Simulation summary

r2SCAN+U gives Ce2BrCl5 (Pm, no. 6) a depth of the opposite-spin VBM below the overall VBM of 1.14 eV and an E_CBM(opposite spin) − E_CBM of 0.89 eV.
r²SCAN gives V5WCr4 (P4/mmm, no. 123) a worst-axis ρ_0λ of 24.1 ×10⁻¹⁶ Ω m².
r2SCAN+rVV10 gives C6H10Cl6O2 (P2_1/c, no. 14) an elastic constant C46 of -0.5 GPa.
r2SCAN+rVV10 gives the Mössbauer hyperfine parameters of 193Ir in Tl2AgIrCl6 (Fm-3m, no. 225) an isomer shift at Ir nuclei with respect to a metallic Ir absorber of -2.07 mm/s and a nuclear quadrupole splitting of Ir of 0.00 mm/s.